Computed values

Calculations on the (010) face of orthorhombic W$_3$Ag (space group #65) (d$_{slab}$ = 8.8 Å) with EAM (force field) yield a surface formation energy of 2.0 J/m².